Calculated properties

Formula; Space group; System; Functional; Remark; Result
the gas-phase dissociative electron attachment e⁻ + MoCl2(OEt) → MoCl(OEt) + Cl⁻; -; -; ωB97M-V//ωB97X-D3(BJ); not checked against measurements; thermochemical threshold energy at 0 K 0.66 eV
wolfram; No. 229; diffusion of tungsten-site silver via tungsten vacancies, path: the lowest for long-range travel; PBEsol; "it may have changed its form; this method missed its lab check"; migration barrier at +2% biaxial strain in the (110) plane in the most favourable orientation 1.670 eV
hydroxylated MgO(111), with 13.1 bridging OH per nm²; -; band of the umbrella of CH3 bonded to Si (3 modes per cell) at the reacting site after the step O-H* + SiMe3(NMe2) → O-SiMe3* + HNMe2, 0.9 nm² surface cell; rev-vdW-DF2; "such values missed their lab check in r2SCAN+rVV10; the product may have lower forms"; harmonic wavenumber (intensity-weighted mean) 1220 cm-1
the reaction CHC* → CH* + C* on Rh(211); -; -; harmonic transition-state theory on rev-vdW-DF2; this method missed its lab check on barriers; "log10 of the forward rate constant in s⁻¹ (200 °C) -1.7; log10 of the forward rate constant in s⁻¹ (300 °C) 0.9; log10 of the forward rate constant in s⁻¹ (400 °C) 2.8; log10 of the backward rate constant in s⁻¹ (300 °C, per site at unit coverages) 0.2"
two-atom system of uncharged Ti and Zn in free space; -; lowest electronic state found, head-on collision, vs. center-of-mass energy; scalar-relativistic r²SCAN; not checked against measurements; "distance of closest approach (at 300 eV) 0.727 Å; distance of closest approach (at 1000 eV) 0.521 Å; distance of closest approach (at 3000 eV) 0.3592 Å"
a free-standing (101) film of 8 cation layers cut from polar orthorhombic (Pca21) Hf0.5Zr0.5O2; -; polar axis c, Hf and Zr in alternate planes, at -3% biaxial strain, bare, faces named by its polarization as cut; r²SCAN+rVV10; "not checked against measurements; the film left that phase as it relaxed, and what it became depends on the search; the k-mesh can miss a band edge"; "ionisation energy (polarization's positive face) 6.12 eV; ionisation energy (polarization's negative face) 6.30 eV; electron affinity (polarization's positive face) 2.67 eV; electron affinity (polarization's negative face) 2.86 eV; calculated band gap (counting any surface states) 3.45 eV"
a-InGaZnO (In:Ga:Zn = 3:1:2); -; O atom (bonded to 2 In and 1 Ga at 1.85 to 2.13 Å), sample 4, generated by quenching, no defect introduced; r2SCAN; "such values missed their lab check; a learned potential made the glass"; "quadrupole coupling C_Q of ¹⁷O 4.18 MHz; field-gradient asymmetry η 0.50"
amorphous In-Zn-O with In:Zn = 1:1; -; "O atom (bonded to 2 In and 2 Zn; 3.18 Å from the defect) at an O vacancy (charge 0; the missing O was bonded to 1 In and 3 Zn; nearest metals In at 1.7 Å, Zn at 1.7 Å, Zn at 1.7 Å, Zn at 2.6 Å and Zn at 3.3 Å)"; HSE06 on r²SCAN geometries; "such values missed their lab check; a learned potential made the glass"; quadrupole coupling C_Q of ¹⁷O -2.80 MHz